Crystal & Space group & System & Method & Remark & Result \\
\hline
double perovskite Sr₂ErNbO₆ & - & - & HSE06 hybrid DFT & 4f levels left out & calculated minimum direct band gap 4.95 eV; bandgap calculated with spin–orbit coupling (SOC) 4.88 eV \\
LiCdBSe$_3$ & Cc, monoclinic & (001) surface & r2SCAN+rVV10 & - & surface formation energy 0.33 J/m^2 \\